First-principles data

SnSi7Ge8 (P3m1) / DFT-PBEsol / elastic tensor component C33 177.8 GPa / elastic tensor component C44 40.78 GPa / Hill-averaged Poisson ratio 0.230 / estimated Vickers hardness (empirical correlation) 7.584 GPa